First-principles data

wurtzite zinc oxide(10-10) surface, thickness t = 11.4 Å / DFT-HSE06 / EA 4.50 eV; vs measured: electron affinity 4.6 eV (single crystal, (10-10) face, sputtered and annealed, extrapolated to time zero after annealing, ARUPS)
Sr16GaHg15 (space group Fm-3m, cubic) / DFT-r2SCAN / lattice parameter a 15.85 Å
Be4CuAl (space group Cm), neutral Be-on-Al antisite, under -4.5% of biaxial strain in the (110) plane, 36-atom cell / PW91 / DOS within ~0.4 eV of E_F 0.159 states/eV per atom
L12 Ni3Fe(111) surface, thickness t = 4.1 Å / DFT-PBEsol / DOS within ~0.2 eV of E_F 1.236 states/eV per atom / spin polarization near the Fermi level -66.90 % / maximum spin magnetic moment on a single atom 2.909 Bohr magnetons